Simulation summary

- oxygen interstitial near the heterointerface of an amorphous HfO<sub>2</sub> film on amorphous In<sub>3</sub>GaZn<sub>2</sub>O<sub>8</sub>, 1.8 Å into the amorphous In3GaZn2O8 from interface 1, bonded to 1 Hf + 1 In + 1 O at charge +2, bonded to 2 Hf + 1 Zn at charge -2: TASK (remark: one site in one model; a metastable level in HSE06; the glass itself may hold the carrier; its depth differs with its charge; the same calculation in HSE06 missed its lab check) 0/-1 trap level above the valence band edge of amorphous In<sub>3</sub>GaZn<sub>2</sub>O<sub>8</sub> 0.55 eV, -1/-2 trap level above the valence band edge of amorphous In<sub>3</sub>GaZn<sub>2</sub>O<sub>8</sub> 0.36 eV
- hydrogen interstitial near the heterointerface of an amorphous Al<sub>2</sub>O<sub>3</sub> film on amorphous In<sub>3</sub>GaZn<sub>2</sub>O<sub>8</sub>, depth of 0.2 Å in amorphous Al<sub>2</sub>O<sub>3</sub> from interface 2, 1 O neighbor(s) in charge state +1, 1 Ga neighbor(s) in charge state -1: DFT-r2SCAN (remark: one site in one model; one charge is only metastable; the same calculation in HSE06 missed its lab check) +1/-1 trap level above the valence band edge of amorphous In<sub>3</sub>GaZn<sub>2</sub>O<sub>8</sub> 2.68 eV